compound, space group, system, theory, remark, result
ordered Ta1.5Nb0.5O5, "Pm, #6", under biaxial strain of -2.4% in the (001) plane, PBE, -, hole conductivity effective mass (directional harmonic mean) 1.911 mₑ
SnSSe, "C2/m, #12", -, r2SCAN+rVV10, -, hole conductivity effective mass (directional harmonic mean) 0.743 mₑ
CdSiO3, C2/m, on the lattice of HgSiO3, vdW-DF, doubtful, hole conductivity effective mass (directional harmonic mean) 2.354 mₑ
PbSe, -, "sheet, both in-plane lattice constants changed by -2%", LDA, -, "hole conductivity effective mass (directional harmonic mean) 0.080 mₑ; elastic strain energy 11.13 meV/atom; average in-plane stress σ_2D (+ tensile, − compressive) -2.083 N/m"
MnZnTi2O6, R3, -, PBE, doubtful, hole conductivity effective mass (directional harmonic mean) 2.629 mₑ
Mg2SnSiN4, "C2, #5", under biaxial strain of +3.6% in the (001) plane, PBE, -, hole conductivity effective mass (directional harmonic mean) 5.169 mₑ; elastic strain energy 24.95 meV/atom; average in-plane stress (tensile positive) 8.683 GPa
HfO2, "Pca21, #29", +2% strain applied along the [100] axis, PBEsol, -, hole conductivity effective mass (directional harmonic mean) 2.071 mₑ; elastic strain energy 4.313 meV/atom; applied uniaxial stress (σ > 0 for tension) 6.219 GPa
Mn2TiSnO6, R3, -, PBE, -, hole conductivity effective mass (directional harmonic mean) 2.580 mₑ; maximum site-projected spin moment 4.354 μB